Calculations on Cd$_3$Sn$_2$Se$_3$TeS (space group Cm, No. 8) (cell parameters taken from Cd$_3$Zn$_2$Se$_3$TeS) with hybrid DFT (HSE06) yield an average nearest-neighbor distance of 2.609 angstrom and a mean Sn-site bond distance (CN = 4) of 2.850 angstrom.
Calculations on Hf$_3$Zr$_3$GeSi$_2$ (space group P$\bar{6}$2m, No. 189) (+1.5% biaxial (11$\bar{2}$0) strain at constant perpendicular cell length) with DFT (r2SCAN) yield an average nearest-neighbor distance of 2.801 angstrom, a shortest Si–neighbor distance in the first coordination shell of 2.781 angstrom and a d$_{max}$ from Si to its first coordination shell of 2.963 angstrom.
With DFT (r2SCAN), we obtain for TiMo$_5$NiPt (space group Pmm2, No. 25) (cell parameters taken from TiTa$_5$NiPt) an average nearest-neighbor distance of 2.569 angstrom and a mean Mo-site bond distance (CN = 14) of 2.959 angstrom.
Calculations on TiAu$_6$Sn (space group C2/m, No. 12) (+2.25% biaxial (001) strain at constant perpendicular cell length) with DFT (r2SCAN) yield an average nearest-neighbor distance of 2.866 angstrom, a shortest Au–neighbor distance in the first coordination shell of 2.841 angstrom and a d$_{max}$ from Au to its first coordination shell of 3.214 angstrom.
Calculations on Ru$_3$As (space group Pm$\bar{3}$n, No. 223) (cell parameters taken from Fe$_3$As) with DFT (PBEsol) yield an average nearest-neighbor distance of 2.334 angstrom and a mean Ru-site bond distance (CN = 14) of 2.635 angstrom.
With DFT (PBEsol), we obtain for LaCoGaSi (space group Cmcm, No. 63) (cell parameters taken from LaPtGaSi) an average nearest-neighbor distance of 2.599 angstrom and a mean Co-site bond distance (CN = 5) of 2.413 angstrom.
Calculations on PtAgRu$_6$ (space group P4/mmm, No. 123) (cell parameters taken from PtAgCu$_6$) with DFT (r2SCAN) yield an average nearest-neighbor distance of 2.606 angstrom and a mean Ru-site bond distance (CN = 12) of 2.619 angstrom.
With DFT (PBEsol), we obtain for Fe$_3$Al$_2$Ge (space group P$\bar{3}$m1, No. 164) (cell parameters taken from Fe$_3$Al$_2$Si) an average nearest-neighbor distance of 2.406 angstrom and a mean Ge-site bond distance (CN = 8) of 2.413 angstrom.
Calculations on MgTaAg$_6$ (space group P4/mmm, No. 123) (cell parameters taken from MgTaPd$_6$) with DFT (PBEsol) yield an average nearest-neighbor distance of 2.753 angstrom and a mean Ag-site bond distance (CN = 12) of 2.763 angstrom.
With DFT (r2SCAN), we obtain for Nb2Co (space group P-3m1) (on the lattice of Nb2Ru) an average nearest-neighbor distance of 2.718 angstrom and a mean Co-site bond distance (CN = 8) of 2.764 angstrom.
With DFT (r2SCAN), we obtain for MnBi$_2$O$_6$ (space group P$\bar{3}$1m, No. 162) (cell parameters taken from MgBi$_2$O$_6$) (remark: doubtful: the cell's symmetry or starting geometry may have kept it from a lower structure) an average nearest-neighbor distance of 2.029 angstrom and a mean Mn-site bond distance (CN = 6) of 1.967 angstrom.
With DFT (r2SCAN), we obtain for Ru$_3$Ni$_3$Ge$_2$Si$_2$ (space group Cm, No. 8) (cell parameters taken from Co$_3$Ni$_3$Ge$_2$Si$_2$) an average nearest-neighbor distance of 2.285 angstrom and a mean Ru-site bond distance (CN = 11) of 2.540 angstrom.